First-principles data

The Au_Si–N_Si complex in Si-I (charge -1, spin 1/2, about Cs symmetry, nucleus: Si with 4 Si at 2.36 Å, 5.87 Å from the atom with the most spin, mean of 2 alike) was studied in r2SCAN on HSE06 geometries, where its net spin on the atom (in its Voronoi cell) equals 0.015 electrons. Bᵢ in 4H-SiC (4H polytype, charge +2, spin 1/2, about C3v symmetry, nucleus: Si with 4 C at 1.87 to 1.94 Å, 2.46 Å from the atom with the most spin, mean of 3 alike) was studied in HSE06 hybrid DFT, where its net spin on the atom (in its Voronoi cell) equals 0.043 electrons, its net s spin on the atom (in its PAW sphere) equals 0.005 electrons, its net p spin on the atom (in its PAW sphere) equals 0.002 electrons and its net d spin on the atom (in its PAW sphere) equals 0.014 electrons. Within HSE06 hybrid DFT, the F_O–V_O complex in α-Al₂O₃ (charge 0, spin 1/2, about C1 symmetry, nucleus: Al with 4 O at 1.84 to 1.97 Å and 1 F at 2.07 Å, 2.62 Å from the atom with the most spin) is found to have a net spin on the atom (in its Voronoi cell) of 0.232 electrons, a net s spin on the atom (in its PAW sphere) of 0.075 electrons, a net p spin on the atom (in its PAW sphere) of 0.057 electrons and a net d spin on the atom (in its PAW sphere) of 0.011 electrons. P on Si's site next to a vacancy of Si in zinc-blende SiGe (F-43m) (an ordered alloy, charge 0, spin 1/2, about C1 symmetry, nucleus: Si with 4 Ge at 2.40 to 2.41 Å, 2.4 Å from the atom with the most spin) was studied in PBEsol on HSE06 geometries (remark: the ground state is unsure), where its net spin on the atom (in its Voronoi cell) equals 0.042 electrons. Within HSE06 hybrid DFT, the C_N–Oᵢ complex in beta-Si₃N₄ (charge +2, spin 1/2, on the N site with 3 Si at a mean 1.73 Å, about C1 symmetry, nucleus: Si with 3 N at 1.67 to 1.70 Å and 1 O at 1.78 Å, 2.62 Å from the atom with the most spin) is found to have a net spin on the atom (in its Voronoi cell) of 0.011 electrons, a net s spin on the atom (in its PAW sphere) of 0.003 electrons, a net p spin on the atom (in its PAW sphere) of 0.006 electrons and a net d spin on the atom (in its PAW sphere) of 0.003 electrons. Within DD-PBE0 on HSE06 geometries, the As_Si–Fᵢ complex in alpha-quartz SiO₂ (P3₂21, trigonal) (charge -1, spin 1/2, about C1 symmetry, nucleus: Si with 4 O at 1.59 to 1.63 Å, 3.04 Å from the atom with the most spin) (remark: this charge is never the stable one) is found to have a net spin on the atom (in its Voronoi cell) of 0.000 electrons. Feᵢ in m-HfO₂ (charge +2, spin 2, about Ci symmetry, nucleus: Hf with 7 O at 2.03 to 2.24 Å, 3.79 Å from the atom with the most spin, mean of 2 alike) was studied in HSE06 hybrid DFT, where its net spin on the atom (in its Voronoi cell) equals 0.004 electrons and its net d spin on the atom (in its PAW sphere) equals 0.004 electrons. N on O's site in rutile GeO2 (P42/mnm) (charge +2, spin 1/2, about C1 symmetry, nucleus: Ge with 5 O at 1.76 to 2.18 Å and 1 N at 1.86 Å, 1.86 Å from the atom with the most spin) was studied in HSE06 hybrid DFT (remark: this charge is never the stable one), where its net spin on the atom (in its Voronoi cell) equals -0.007 electrons, its net s spin on the atom (in its PAW sphere) equals -0.005 electrons, its net p spin on the atom (in its PAW sphere) equals -0.007 electrons and its net d spin on the atom (in its PAW sphere) equals 0.001 electrons. Within PBEsol on HSE06 geometries, Al_La in A-type La₂O₃ (charge +1, spin 1/2, about Cs symmetry, nucleus: La with 7 O at 2.35 to 2.77 Å, 4.98 Å from the atom with the most spin, mean of 2 alike) is found to have a net spin on the atom (in its Voronoi cell) of 0.000 electrons. Within r2SCAN on HSE06 geometries, V_Si in zircon-type ZrSiO₄ (charge -3, spin 1/2, about Cs symmetry, nucleus: Si with 4 O at 1.62 to 1.63 Å, 3.74 Å from the atom with the most spin) (remark: this charge is never the stable one) is found to have a net spin on the atom (in its Voronoi cell) of 0.010 electrons. The Al_Ga–Fᵢ complex in Ga1 In1 O4 Zn1 (P2/m, monoclinic) (Ga and Zn ordered in rows, charge 0, spin 1/2, about C1 symmetry, nucleus: In with 6 O at 2.14 to 2.25 Å, 4.94 Å from the atom with the most spin) was studied in PBEsol on HSE06 geometries, where its net spin on the atom (in its Voronoi cell) equals 0.000 electrons. Interstitial N in C (Fd-3m) (charge 0, spin 1/2, about C2v symmetry, nucleus: C with 4 C at 1.42 to 1.58 Å, 1.42 Å from the atom with the most spin, mean of 2 alike) was studied in r2SCAN on HSE06 geometries, where its net spin on the atom (in its Voronoi cell) equals -0.008 electrons. Within PBEsol on HSE06 geometries, V_Ga in cubic GaAs (charge 0, spin 3/2, about C3v symmetry, nucleus: Ga with 4 As at 2.45 to 2.47 Å, 4.63 Å from the atom with the most spin, mean of 6 alike) (remark: not a gapped ground state in this method) is found to have a net spin on the atom (in its Voronoi cell) of 0.023 electrons. Within r2SCAN on HSE06 geometries, V_In in ZB InP (charge -2, spin 1/2, about C3v symmetry, nucleus: In with 4 P at 2.55 to 2.58 Å, 2.56 Å from the atom with the most spin, mean of 3 alike) is found to have a net spin on the atom (in its Voronoi cell) of 0.002 electrons. F on O's site next to interstitial H in HfZrO4 (Pc) (polar orthorhombic phase, Hf and Zr in alternate (001) planes, charge +1, spin 1/2, on the O site with 1 Hf and 2 Zr at a mean 2.11 Å, about C1 symmetry, nucleus: F with 2 Zr at 2.20 to 2.30 Å, 1 Hf at 2.25 Å and 1 O at 2.46 Å, part of the defect, 2.2 Å from the atom with the most spin) was studied in HSE06 hybrid DFT (remark: this charge is never the stable one), where its net spin on the atom (in its Voronoi cell) equals 0.017 electrons and its net p spin on the atom (in its PAW sphere) equals 0.001 electrons. V_Zn in wurtzite ZnO (P6₃mc, hexagonal) (charge -1, spin 1/2, about Cs symmetry, nucleus: Zn with 4 O at 1.96 to 1.98 Å, 4.82 Å from the atom with the most spin, mean of 2 alike) was studied in PBEsol on HSE06 geometries, where its net spin on the atom (in its Voronoi cell) equals 0.003 electrons.